DFT results

formula  symmetry  case  functional  remark  shortest distance from F to the nearest F [Å]  shortest distance from F to the nearest Ni [Å]  shortest distance from F to the nearest Al [Å]  shortest distance from Ni to the nearest Ni [Å]  shortest distance from Ni to the nearest Al [Å]  shortest distance from Al to the nearest Al [Å]
nickel monoaluminide (NiAl)  Pm-3m  randomly distributed F_Ni substitutional defects, defect-to-lattice-site ratio 2.8:100, corresponding to 6% of the nickel positions  PBEsol  many defects may have changed form on relaxing  2.20  2.41  1.87  2.68  2.34  2.71